SiSn (P6$_3$mc), -1% biaxial strain in the (0001) plane / MS-PBEl / E(ε) − E(0) 2.910 meV per atom / mean in-plane stress (negative in compression) -1.546 GPa
K$_3$HCl$_2$ (P$\bar{3}$m1), +0.75% uniaxial strain along [11-20] / DFT (LDA) / E(ε) − E(0) 0.090 meV per atom / σ$_{uniaxial}$ (tensile > 0) 0.151 GPa
Ga$_2$SSe$_2$ (Imm2), -1% biaxial strain in the (001) plane / DFT (r2SCAN) / E(ε) − E(0) 1.362 meV per atom / mean in-plane stress (negative in compression) -0.839 GPa
K$_2$CaCl$_4$ (C2/m), +1% biaxial strain in the (010) plane / DFT (PBEsol) / E(ε) − E(0) 0.652 meV per atom / mean in-plane stress (negative in compression) 0.363 GPa
Mg$_3$ZnO$_4$ (Pm$\bar{3}$m), -1% biaxial strain in the (001) plane / DFT (PBEsol) / E(ε) − E(0) 2.077 meV per atom / mean in-plane stress (negative in compression) -3.361 GPa
γ-indium monoselenide (R3m), +3% shear strain between [1-100] and [0001] / r²SCAN+D3(BJ) / E(ε) − E(0) 0.850 meV per atom / stress in shear 0.319 GPa
PbTiF$_6$ (Fm$\bar{3}$m), +3% uniaxial strain along [001], other dimensions held / DFT (r2SCAN) / E(ε) − E(0) 6.496 meV per atom / σ$_{uniaxial}$ (tensile > 0) 3.123 GPa
monoclinic Bi₄SOSe₂Cl₄ (Cm), +4.5% uniaxial strain along [001] / rVV10 / E(ε) − E(0) 1.868 meV per atom / σ$_{uniaxial}$ (tensile > 0) 0.595 GPa